Simulation summary

At the HSE06 level, Fr2CoSiO4 (Cmc2_1, No. 36) shows a calculated band gap of 3.85 eV.
At the r2SCAN level, Sc8PSe3S4 (R-3m) shows an absorption of a small sphere in water (400 to 700 nm) of 31 μm²/μm³ and an absorption of a small sphere in water (700 to 1350 nm) of 11 μm²/μm³.